* unsupported ultrathin film of rutile-phase GeO$_{2}$ (P42/mnm) consisting of 13 cation planes parallel to (001), bare: one-shot HSE06 on r²SCAN+rVV10 orbitals and geometries (remark: not checked against measurements; the k-mesh can miss a band edge) χ (bulk CBM, two-surface average) 4.35 eV